Simulation summary

DFT-r2SCAN run on SrZrSi (P2/m) finished: computed VBM–CBM gap = 0.00 eV
DFT-r2SCAN run on KFeO2 (R3) finished: magnetic moment per atom = 0.00 μ_B/atom
DFT-r2SCAN run on CaAl2TaS6 (P21) finished: largest site-resolved magnetic moment = 0.35 μ_B, magnetization = 0.00 T, energy gain of the FM state over the most stable alternative spin configuration = -26 meV per magnetic atom
DFT-r2SCAN run on MgFeGa intermetallic (#51) finished: volume per atom = 15.5 Å3/atom
r2SCAN+DMFT at 600 K with a fixed double counting, paramagnetic run on ThVC2 (P63/mmc), double counting: fixed, bands: r2scan, kelvin: 600 finished: PM-state E_gap (DMFT) = 0.0 eV, m*/m_DFT from DMFT = 1.12, Sommerfeld coefficient γ per formula unit from DMFT = 5.7 mJ/(mol K²), largest persistent on-site moment along one axis in the paramagnetic DMFT solution = 0.15 μ_B, largest instantaneous local magnetic moment along one axis from DMFT = 1.69 μ_B
DFT-HSE06 run on CuAu-ordered GaSb0.5As0.5 finished: computed VBM–CBM gap = 0.66 eV [measured: GaSb0.5As0.5 (alloy, F-43m): band gap = 0.81 eV]
DFT-r2SCAN run on manganese monogermanide (MnGe) (#194), (20-23) surface plane finished: specific surface energy = 1.32 J/m2
DFT-r2SCAN run on ZrMnAu2 intermetallic (#129) (remark: the magnetic order is undecided) finished: largest site-resolved magnetic moment = 4.10 μ_B, energy gain of the FM state over the most stable alternative spin configuration = -367 meV per magnetic atom